tetragonal ordered Mg0.75Zn0.25Te (space group I-42m), neutral tellurium vacancy (V_Te), μ_Te at the Te-rich limit
functional: hybrid DFT (HSE06)
defect formation enthalpy ΔH_f: 3.8 eV

orthorhombic Mn5Al2B2 (space group Cmce), neutral aluminum vacancy (V_Al), μ_Al at the Al-rich limit
functional: DFT (r2SCAN)
defect formation enthalpy ΔH_f: 2.0 eV

monoclinic ordered Hg0.5Zn0.5Te0.25Se0.75 (space group C2), neutral mercury vacancy (V_Hg), μ_Hg at the Hg-rich limit
functional: r2SCAN+rVV10
defect formation enthalpy ΔH_f: 1.8 eV

monoclinic Ca2PbZrO6 (space group P21/c), neutral oxygen vacancy (V_O), μ_O at the O-rich limit
functional: DFT (r2SCAN)
defect formation enthalpy ΔH_f: 2.6 eV